Calculated properties

Calculations on α-CaF2 with HSE06 yield a calculated energy gap of 9.45 eV. When it is measured, the band gap is 12.1 eV (bulk). With DD-r2SCANH with spin-orbit coupling, we obtain for PbSb2O6-type CaSb2O6 a calculated energy gap of 6.39 eV. In the lab, it shows a band gap of 3.6 eV (layered structure).